Computed values

CsRbNa2Se2 (P4mm) by DFT-HSE06 → volume 33 Å³ per atom
orthorhombic Al<sub>5</sub>As<sub>3</sub>Sb<sub>2</sub> (Imm2) by DFT-HSE06 → volume 25 Å³ per atom
Y4Al2O (I4/mmm) by DFT-PBEsol → volume 23 Å³ per atom
rhombohedral Nb<sub>3</sub>C<sub>2</sub> (R-3c) by PET-OMat-S (machine-learned potential) → volume 13 Å³ per atom
BaSr2Te3 (C2/c) by DFT-HSE06 → volume 40 Å³ per atom
tetragonal MgYAu<sub>2</sub> (P4/mmm) by PET-OMat-S (machine-learned potential) → volume 21 Å³ per atom
Mn2Fe4Co (R3m) by DFT-PBEsol (remark: doubtful) → volume 10 Å³ per atom
tetragonal La<sub>2</sub>Sc<sub>2</sub>Ge<sub>2</sub>N (I4/mmm) by PET-OMAD-S (machine-learned potential) → volume 22 Å³ per atom